At the SOGGA level, NiPt6Ru (No. 123) shows a net spin moment of 0.10 μB/atom.

At the HISS level, InAg2Gd (No. 225) ([110], [001] shear strain component = +4.5%) shows a net spin moment of 1.79 μB/atom.

According to HSE06, H2V2O5 (No. 12) has a net spin moment of 0.22 μB/atom.

At the vdW-DF2 level, Ni2Co (No. 12) shows a net spin moment of 0.92 μB/atom.

At the PBEsol level, Rb3RuH6 (Fm-3m) (at 3 GPa) shows a net spin moment of 0.10 μB/atom.

At the r²SCAN level, CdGdAsO (No. 129) (biaxially strained by -1.6% in the (001) plane) shows a net spin moment of 1.75 μB/atom.

At the HSE06 level, Ag3Pt4Mn2Fe3 (No. 10) shows a net spin moment of 1.07 μB/atom.

According to rMS-RPBEl, BiDySr2O6 (No. 225) (P = 4 GPa) has a net spin moment of 0.50 μB/atom.